Computed values

| Compound | Case | Theory | Remark | Common logarithm of the net per-site reaction rate in s⁻¹ at 150 °C, competition from other reactions ignored | Common logarithm of the net per-site reaction rate in s⁻¹ at 250 °C, competition from other reactions ignored | Common logarithm of the net per-site reaction rate in s⁻¹ at 350 °C, competition from other reactions ignored |
|---|---|---|---|---|---|---|
| a-SiO2 with an OH site density of 4.1 sites/nm² | reaction [C2H2N3]* + Hf(NMe2)4 → NMe2* + [C2H2N3]Hf(NMe2)3 (Hf(NMe2)4 = tetrakis(dimethylamido)hafnium) at a full inhibitor layer of 1,2,4-triazole (bound by triazole + OH* → C2H2N3* + H2O; 3.4 per nm²), 10 Pa gas pressure, 1.45 nm² cell | transition-state theory on r2SCAN+rVV10 | not checked against measurements; from a constrained structure, not a true saddle; one patch of a glass that a learned potential made; the slab has a lower form; with estimated vibrations | -2.5 | -2.9 | -3.2 |